crystal, symmetry, system, functional, remark, result
Y2MgBaO5, Immm, -, GGA-PBEsol, -, K0 137 GPa
Zn4RuY, F-43m, "neutral yttrium vacancy, 24-atom simulation cell, with respect to the elemental phases", r²SCAN, -, formation energy E_f 4.57 eV
(001) orthorhombic AlPdY surface, -, 3.8 Å thick, HSE03, -, calculated VBM–CBM gap 0.00 eV
MoNbTi, P3m1, "manganese substituting for molybdenum, 1 out of 9", GGA-PBEsol, -, electronic density of states near the Fermi level (within about 0.4 eV) 1.129 states/eV per atom
Sn2Pb3MgS6, P3m1, "germanium substituting for lead (site 1 of 3), 1 out of 9", r²SCAN, -, "a-axis lattice constant 4.078 Å; unit-cell parameter c 20.45 Å; doped-site bond distance d_avg, averaged over the 6 nearest neighbours 2.880 Å; change in average atomic volume 0.257 %"
(100) Au3Yb surface, Pmmn, 7.4 Å thick, HSE, doubtful: it includes the strain energy of another functional's geometry, surface energy γ 0.68 J/m^2
cesium nickel bromide, P6_3/mmc, "neutral interstitial hydrogen atom, 30-atom simulation cell, with respect to the elemental phases", r²SCAN+rVV10, doubtful: it includes the strain energy of another functional's geometry, formation energy E_f 1.03 eV
W2MoGe3Si3, Cm, "neutral Ge vacancy (next to 2 Ge, 2 Mo, 3 Si and 3 W), 27-atom cell, from the pure elements", DFT-LDA, doubtful: it includes the strain energy of another functional's geometry, formation energy E_f 2.21 eV
(100) Al2InNP2 surface, I-4m2, 7.5 Å thick, r²SCAN+SOC, -, ionization potential 4.95 eV
SnSi4C, Cm, "neutral C vacancy (next to 4 Si), 36-atom cell", TM, -, electronic density of states near the Fermi level (within about 0.4 eV) 0.202 states/eV per atom
alpha-technetium trichloride, -, -, vdW-DF3-opt2, -, calculated width of the largest electronic gap close to EF 0.689 eV; calculated HOMO-LUMO gap 0.689 eV
Ru12Zr2Si7, P-6, "sodium substituting for zirconium (18-fold site), 1 out of 4", vdW-DF3-opt2, doubtful: it includes the strain energy of another functional's geometry, substitutional energy 3.31 eV
niobium monoxide, Pm-3m, "phosphorus substituting for oxygen, 16.7% P-doped", PBEsol+DMFT, -, highest long-lived on-site d-electron moment in the paramagnetic (PM) phase 0.158 μ_B; max. instantaneous d moment 1.633 μ_B
YScO3, Pnma, "(001) surface, 8.1 Å film", r²SCAN, -, ionization potential 6.08 eV
(001) ordered Sn0.5Ge0.5O2 surface, Pmmm, 9.8 Å thick, SCAN, -, ionization potential 7.02 eV
(101) ZrRb2Cl4Br2 surface, I4/m, 11.9 Å thick, HSE, -, surface energy γ 0.05 J/m^2
(10-10) Al2Ir surface, P-62m, 18.4 Å thick, HSE, -, calculated VBM–CBM gap 0.00 eV
BiK2Rb, P-6m2, "strontium substituting for potassium (next to 3 Bi and 6 K), 1 out of 12", r²SCAN, "doubtful: the moment doesn't fit the electron count, so bands are partly filled on this k-mesh", calculated HOMO-LUMO gap 0.000 eV
Ca3Na6Ge3Se2Br16, P1, middle pair, PBEsol+D3(BJ), -, calculated width of the largest electronic gap close to EF 1.560 eV; calculated HOMO-LUMO gap 1.560 eV
HfZr12Al3, P4/mmm, "neutral Zr vacancy (site 2 of 5), 32-atom cell", HSEsol, -, electronic density of states near the Fermi level (within about 0.4 eV) 0.795 states/eV per atom
Y2NiIn, P4/mmm, "(110) surface, 4.8 Å film", HSE, -, calculated VBM–CBM gap 0.00 eV
GaIn2Pd2, Cm, -, r²SCAN, -, calculated VBM–CBM gap 0.00 eV
CaTlTeI, R3m, "neutral Te vacancy, 28-atom cell, from the pure elements", HSE, doubtful: it includes the strain energy of another functional's geometry, formation energy E_f 3.26 eV
Al4InP2As3, I-4m2, "neutral aluminum on the arsenic site (next to 4 Al), 30-atom simulation cell, with respect to the elemental phases", GGA-PBEsol, doubtful, formation energy E_f 3.91 eV
AlGa2InSe4, P3m1, "neutral gallium vacancy (site 4 of 4), 48-atom simulation cell, with respect to the elemental phases", r²SCAN+rVV10, doubtful: it includes the strain energy of another functional's geometry, formation energy E_f 2.64 eV
(100) Sc2SbSe surface, Pnma, 16.9 Å thick, r²SCAN, -, electronic density of states near the Fermi level (within about 0.2 eV) 0.506 states/eV per atom
Zn3CdSe3Te, P3m1, -, PET-OMat-S (machine-learned potential), -, lowest Γ-point phonon frequency excluding acoustic modes (imaginary reported as negative) 29.20 cm-1
Rb2NiAs2, Cmcm, "(100) surface, 10.2 Å film", GGA-PBEsol, -, surface energy γ 0.32 J/m^2
Ti5Mg, P-6m2, "neutral titanium vacancy (site 2 of 3), 24-atom simulation cell", r²SCAN, -, electronic density of states near the Fermi level (within about 0.4 eV) 1.127 states/eV per atom
Mn2Cu2Ca3Sb4, P-3m1, -, GGA-PBEsol, -, electronic density of states near the Fermi level (within about 0.4 eV) 0.330 states/eV per atom; highest spin moment of any atom 3.770 μ_B
In2Ga3AsSb4, R3m, "(11-20) surface, 8.8 Å film", r²SCAN, -, avg. NN distance rNN 2.621 Å; film thickness t from the outermost nuclear positions 7.718 Å; minimum nearest-neighbour distance 2.416 Å
TaHfS2Se2, C2/m, "two-dimensional (2D) nanosheet, 1-layer", r²SCAN+rVV10+SOC, doubtful, electron work function 5.07 eV